Computed values

loss of one F atom from adsorbed SiF(CH3)3 to the Pt(111) surface, leaving Si(CH3)3* and F*; rev-vdW-DF2; Si-F distance in the transition state (breaking bond) 2.03 Å; magnitude of the transition state's imaginary frequency (rigid slab) 151 cm-1; net Bader charge on the adsorbate in the transition state 0.02 e; zero-point correction to the forward barrier 0.00 eV
the reaction SiF3N(CH3)2* → SiF2N(CH3)2* + F* on Si/Ti-terminated C54-TiSi2(131) (axes a < b < c); rev-vdW-DF2 (remark: DFT didn't follow the whole path); Si-F distance in the transition state (breaking bond) 1.65 Å; magnitude of the transition state's imaginary frequency (rigid slab) 73 cm-1; net Bader charge on the adsorbate in the transition state -0.32 e; zero-point correction to the forward barrier -0.03 eV